According to r2SCAN, monoclinic Ga2AlBP4 in Pm, monoclinic has a ΔE_mix vs. Pmc21 GaBP2 and Pmc21 GaAlP2 of 68.25 meV atom⁻¹.